First-principles data

We ran revTPSS on AlSc3N4 (C2/m, No. 12) and found that its calculated Eg^dir is 1.347 eV.